We ran scalar-relativistic r2SCAN on the Br–Cd pair (neutral atoms, isolated) (spin-polarized (unrestricted), lowest state found) (remark: spin-contaminated, so the true ground state's may differ) and found that its net number of unpaired spins at a separation of 0.4 Å is 1, its net number of unpaired spins at a separation of 0.45 Å is 1 and its net number of unpaired spins at a separation of 0.5 Å is 1.
When the Be–Sc pair (neutral atoms, isolated) (spin-polarized (unrestricted), lowest state found) is calculated with scalar-relativistic CCSD(T) (remark: unlike r2SCAN's), the net number of unpaired spins at a separation of 1.6 Å is 1.
We ran scalar-relativistic r2SCAN on the Cl–Fe pair (neutral atoms, isolated) (spin-polarized (unrestricted), lowest state found) and found that its net number of unpaired spins at a separation of 0.2 Å is 1, its net number of unpaired spins at a separation of 0.25 Å is 1, its net number of unpaired spins at a separation of 0.3 Å is 1, its net number of unpaired spins at a separation of 0.35 Å is 1, its net number of unpaired spins at a separation of 0.4 Å is 1 and its net number of unpaired spins at a separation of 0.45 Å is 1.
We ran scalar-relativistic Hartree-Fock on the H–Ba pair (neutral atoms, isolated) (spin-polarized (unrestricted), lowest state found) (remark: unlike r2SCAN's) and found that its net number of unpaired spins at a separation of 0.1 Å is 3.
We ran scalar-relativistic PBE0 on an isolated pair of neutral Cl and La atoms (lowest electronic state found, spin-unrestricted) (remark: unlike r2SCAN's) and found that its net number of unpaired spins at a separation of 1.3 Å is 2, its net number of unpaired spins at a separation of 1.6 Å is 0.00, its net number of unpaired spins at a separation of 2 Å is 0.00 and its net number of unpaired spins at a separation of 2.2 Å is 0.00.
We ran scalar-relativistic r2SCAN on an isolated pair of neutral He and Mg atoms (lowest electronic state found, spin-unrestricted) and found that its net number of unpaired spins at a separation of 0.25 Å is 2, its net number of unpaired spins at a separation of 0.3 Å is 2, its net number of unpaired spins at a separation of 0.35 Å is 2, its net number of unpaired spins at a separation of 0.4 Å is 2, its net number of unpaired spins at a separation of 0.45 Å is 2 and its net number of unpaired spins at a separation of 0.5 Å is 0.00.
We ran scalar-relativistic r2SCAN on the As–Cd pair (neutral atoms, isolated) (spin-polarized (unrestricted), lowest state found) and found that its net number of unpaired spins at a separation of 0.3 Å is 1, its net number of unpaired spins at a separation of 0.4 Å is 1, its net number of unpaired spins at a separation of 0.45 Å is 1, its net number of unpaired spins at a separation of 0.5 Å is 1, its net number of unpaired spins at a separation of 0.6 Å is 1 and its net number of unpaired spins at a separation of 0.7 Å is 1.
When the Fe–Re pair (neutral atoms, isolated) (spin-polarized (unrestricted), lowest state found) is calculated with scalar-relativistic MP2 (remark: less sure, as one determinant describes the pair poorly; unlike r2SCAN's), the net number of unpaired spins at a separation of 1.6 Å is 1.
When the Co–Rb pair (neutral atoms, isolated) (spin-polarized (unrestricted), lowest state found) is calculated with scalar-relativistic ωB97M-V (remark: unlike r2SCAN's), the net number of unpaired spins at a separation of 0.5 Å is 0.00.
We ran scalar-relativistic r2SCAN on the C–Pd pair (neutral atoms, isolated) (spin-polarized (unrestricted), lowest state found) and found that its net number of unpaired spins at a separation of 0.15 Å is 2, its net number of unpaired spins at a separation of 0.2 Å is 2, its net number of unpaired spins at a separation of 0.25 Å is 2, its net number of unpaired spins at a separation of 0.3 Å is 2, its net number of unpaired spins at a separation of 0.35 Å is 2 and its net number of unpaired spins at a separation of 0.4 Å is 2.
We ran scalar-relativistic r2SCAN on the Xe–Cs pair (neutral atoms, isolated) (spin-polarized (unrestricted), lowest state found) and found that its net number of unpaired spins at a separation of 4 Å is 1.
We ran scalar-relativistic LDA on the Be–Na pair (neutral atoms, isolated) (spin-polarized (unrestricted), lowest state found) (remark: unlike r2SCAN's) and found that its net number of unpaired spins at a separation of 0.125 Å is 1 and its net number of unpaired spins at a separation of 0.15 Å is 1.
When the Sr–Hf pair (neutral atoms, isolated) (spin-polarized (unrestricted), lowest state found) is calculated with scalar-relativistic CCSD(T) (remark: unlike r2SCAN's), the net number of unpaired spins at a separation of 1.2 Å is 0.00, the net number of unpaired spins at a separation of 2 Å is 0.00 and the net number of unpaired spins at a separation of 2.2 Å is 0.00.
When the Y–I pair (neutral atoms, isolated) (spin-polarized (unrestricted), lowest state found) is calculated with scalar-relativistic MP2 (remark: unlike r2SCAN's), the net number of unpaired spins at a separation of 1.5 Å is 2 and the net number of unpaired spins at a separation of 1.6 Å is 0.00.
We ran scalar-relativistic r2SCAN on the Ti–Lu pair (neutral atoms, isolated) (spin-polarized (unrestricted), lowest state found) and found that its net number of unpaired spins at a separation of 0.3 Å is 1, its net number of unpaired spins at a separation of 0.35 Å is 1, its net number of unpaired spins at a separation of 0.4 Å is 1, its net number of unpaired spins at a separation of 0.45 Å is 1, its net number of unpaired spins at a separation of 0.5 Å is 1 and its net number of unpaired spins at a separation of 0.6 Å is 1.
When an isolated pair of neutral Cl and Cs atoms (lowest electronic state found, spin-unrestricted) is calculated with scalar-relativistic PBE0 (remark: unlike r2SCAN's), the net number of unpaired spins at a separation of 1.3 Å is 0.00.
When an isolated pair of neutral Kr and Ir atoms (lowest electronic state found, spin-unrestricted) is calculated with scalar-relativistic MP2 (remark: unlike r2SCAN's), the net number of unpaired spins at a separation of 2.4 Å is 1.
We ran scalar-relativistic r2SCAN on the Te–Os pair (neutral atoms, isolated) (spin-polarized (unrestricted), lowest state found) and found that its net number of unpaired spins at a separation of 1.6 Å is 0.00, its net number of unpaired spins at a separation of 1.8 Å is 2, its net number of unpaired spins at a separation of 2 Å is 2 and its net number of unpaired spins at a separation of 2.2 Å is 4.
When an isolated pair of neutral Zr and Pb atoms (lowest electronic state found, spin-unrestricted) is calculated with scalar-relativistic MP2 (remark: unlike r2SCAN's), the net number of unpaired spins at a separation of 2.2 Å is 2 and the net number of unpaired spins at a separation of 2.4 Å is 2.
When the Mo–Cd pair (neutral atoms, isolated) (spin-polarized (unrestricted), lowest state found) is calculated with scalar-relativistic r2SCAN, the net number of unpaired spins at a separation of 0.8 Å is 2, the net number of unpaired spins at a separation of 0.9 Å is 2, the net number of unpaired spins at a separation of 1 Å is 2, the net number of unpaired spins at a separation of 1.1 Å is 2, the net number of unpaired spins at a separation of 1.2 Å is 2 and the net number of unpaired spins at a separation of 1.3 Å is 2.
When the Mg–Kr pair (neutral atoms, isolated) (spin-polarized (unrestricted), lowest state found) is calculated with scalar-relativistic MP2 (remark: unlike r2SCAN's), the net number of unpaired spins at a separation of 0.3 Å is 2, the net number of unpaired spins at a separation of 0.35 Å is 2, the net number of unpaired spins at a separation of 0.4 Å is 2, the net number of unpaired spins at a separation of 0.45 Å is 2, the net number of unpaired spins at a separation of 0.5 Å is 2 and the net number of unpaired spins at a separation of 0.6 Å is 2.
We ran scalar-relativistic LDA on an isolated pair of neutral Ge and Pb atoms (lowest electronic state found, spin-unrestricted) (remark: unlike r2SCAN's) and found that its net number of unpaired spins at a separation of 0.4 Å is 2, its net number of unpaired spins at a separation of 0.45 Å is 2 and its net number of unpaired spins at a separation of 2 Å is 0.00.
When an isolated pair of neutral Na and Si atoms (lowest electronic state found, spin-unrestricted) is calculated with scalar-relativistic ωB97M-V (remark: unlike r2SCAN's), the net number of unpaired spins at a separation of 1.4 Å is 1 and the net number of unpaired spins at a separation of 1.5 Å is 1.
We ran scalar-relativistic MP2 on an isolated pair of neutral F and Ta atoms (lowest electronic state found, spin-unrestricted) (remark: unlike r2SCAN's) and found that its net number of unpaired spins at a separation of 1.5 Å is 2.
When the Mn–Pd pair (neutral atoms, isolated) (spin-polarized (unrestricted), lowest state found) is calculated with scalar-relativistic r2SCAN, the net number of unpaired spins at a separation of 0.25 Å is 3, the net number of unpaired spins at a separation of 0.3 Å is 1, the net number of unpaired spins at a separation of 0.35 Å is 3, the net number of unpaired spins at a separation of 0.4 Å is 3, the net number of unpaired spins at a separation of 0.45 Å is 3 and the net number of unpaired spins at a separation of 0.5 Å is 3.
We ran scalar-relativistic r2SCAN on an isolated pair of neutral Co and Hf atoms (lowest electronic state found, spin-unrestricted) and found that its net number of unpaired spins at a separation of 0.7 Å is 3, its net number of unpaired spins at a separation of 0.9 Å is 1, its net number of unpaired spins at a separation of 1 Å is 1, its net number of unpaired spins at a separation of 1.1 Å is 1, its net number of unpaired spins at a separation of 1.2 Å is 1 and its net number of unpaired spins at a separation of 1.3 Å is 1.
When the V–Tl pair (neutral atoms, isolated) (spin-polarized (unrestricted), lowest state found) is calculated with scalar-relativistic PBE0 (remark: unlike r2SCAN's), the net number of unpaired spins at a separation of 1.1 Å is 2 and the net number of unpaired spins at a separation of 1.4 Å is 6.
We ran scalar-relativistic r2SCAN on the Nb–Rh pair (neutral atoms, isolated) (spin-polarized (unrestricted), lowest state found) and found that its net number of unpaired spins at a separation of 0.3 Å is 2, its net number of unpaired spins at a separation of 0.35 Å is 2, its net number of unpaired spins at a separation of 0.4 Å is 2, its net number of unpaired spins at a separation of 0.5 Å is 4, its net number of unpaired spins at a separation of 0.6 Å is 4 and its net number of unpaired spins at a separation of 0.8 Å is 2.
We ran scalar-relativistic PBE0 on the Xe–Os pair (neutral atoms, isolated) (spin-polarized (unrestricted), lowest state found) (remark: unlike r2SCAN's) and found that its net number of unpaired spins at a separation of 2.2 Å is 2.
We ran scalar-relativistic Hartree-Fock on an isolated pair of neutral Sb and Ta atoms (lowest electronic state found, spin-unrestricted) (remark: unlike r2SCAN's) and found that its net number of unpaired spins at a separation of 0.5 Å is 2, its net number of unpaired spins at a separation of 1.3 Å is 4, its net number of unpaired spins at a separation of 1.5 Å is 4, its net number of unpaired spins at a separation of 1.6 Å is 4 and its net number of unpaired spins at a separation of 1.8 Å is 4.
We ran scalar-relativistic r2SCAN on the He–Ir pair (neutral atoms, isolated) (spin-polarized (unrestricted), lowest state found) and found that its net number of unpaired spins at a separation of 1.4 Å is 1, its net number of unpaired spins at a separation of 1.5 Å is 1, its net number of unpaired spins at a separation of 1.8 Å is 3, its net number of unpaired spins at a separation of 2 Å is 3, its net number of unpaired spins at a separation of 2.2 Å is 3 and its net number of unpaired spins at a separation of 2.4 Å is 3.
When the Se–Hg pair (neutral atoms, isolated) (spin-polarized (unrestricted), lowest state found) is calculated with scalar-relativistic r2SCAN, the net number of unpaired spins at a separation of 0.4 Å is 2, the net number of unpaired spins at a separation of 0.45 Å is 2, the net number of unpaired spins at a separation of 0.5 Å is 0.00, the net number of unpaired spins at a separation of 0.8 Å is 0.00, the net number of unpaired spins at a separation of 0.9 Å is 0.00 and the net number of unpaired spins at a separation of 1 Å is 0.00.